Au4Ag5 (space group I4/mmm), (110) surface, 12.2 Å film by DFT (r2SCAN) → electron work function 4.67 eV
Pb2O3 (space group R-3, rhombohedral), Sb_Pb defect (6-fold site), substitution level 1/16 by DFT (PBEsol) → lattice parameter along the a axis 5.779 Å, unit-cell parameter c 17.12 Å, mean dopant-site bond length (CN = 6) 2.023 Å, relative change in volume per atom -1.296 %